Computed values

We ran r2SCAN on NiGe on a c-BN(110) substrate and found that its interfacial energy is 3.82 J m⁻².
When NiSi$_{2}$ on a CdS(000$\bar{1}$) substrate is calculated with r2SCAN, the interfacial energy is 0.79 J m⁻².